DFT results

orthorhombic YScIr in #62, (001) surface plane, 8.6-Å-thick slab by r2SCAN+rVV10 -> calculated electronic band gap 0.00 eV
hexagonal Ge5Si in #189, (10-11) surface plane, 8.8 Å film with H-terminated surfaces by SCAN -> calculated electronic band gap 1.56 eV
orthorhombic Cu4ZnCdAl2Te8 in #38 by HSE06 -> calculated electronic band gap 0.00 eV
orthorhombic CsRbAuP in #40, (010) surface plane, 11.4-Å-thick slab by HSE06 -> calculated electronic band gap 0.00 eV
monoclinic In2AlF6 in #12, (010) surface plane, 7.2-Å-thick slab by r2SCAN+D4 -> calculated electronic band gap 0.00 eV
triclinic W2VMoS2Te5Se in #1 by HSE06+D3(BJ) -> calculated electronic band gap 0.00 eV
tetragonal YPd2Sn2 in #129 by HSE06 -> calculated electronic band gap 0.00 eV
HfTi3Bi2P2 in P3m1, (11-20) surface, 3.7 Å film by r²SCAN -> calculated electronic band gap 0.00 eV
KLaYMnO5 in Imm2 by HSE06 (remark: doubtful) -> calculated electronic band gap 1.06 eV
tetragonal V3CoNi2 in #123, (110) surface plane, 5.3-Å-thick slab by HSE06 -> calculated electronic band gap 0.00 eV
FeCo2 in C2/m, (001) surface, 15.8 Å film by HSE06 -> calculated electronic band gap 0.00 eV
monoclinic Sc3Zn4Al2 in #12, (001) surface plane, 21.8-Å-thick slab by HSE03 -> calculated electronic band gap 0.00 eV
orthorhombic Al2MnWO8 in #65 by HISS -> calculated electronic band gap 2.59 eV
monoclinic BaSrPbS4 in #11 by M11 -> calculated electronic band gap 6.60 eV
monoclinic In3GaAl2As5P in #8 by HSE06 -> calculated electronic band gap 1.44 eV
trigonal CoAs2O6 in #162 by HISS (remark: not the ground state) -> calculated electronic band gap 5.50 eV